Simulation summary

thermal atomic layer deposition of ruthenium on Ru(0001) with RuCp(CO)2Et followed by O<sub>2</sub> and then H<sub>2</sub>, doses: 10 Pa for 2 s then 100 Pa for 10 s then 100 Pa for 10 s, with 5 s purges
functional: a mean-field microkinetic model on optB88-vdW//rev-vdW-DF2 (worse than guessing on published processes)
remark: this model missed its lab check; the model has no sink for the precursor's carbon, so any that stays limits growth; no growth of Ru, with solid RuO2 favoured; that may be false, as this functional puts deposition too far uphill
net Ru growth per cycle (100 °C): 0.00 atoms/nm²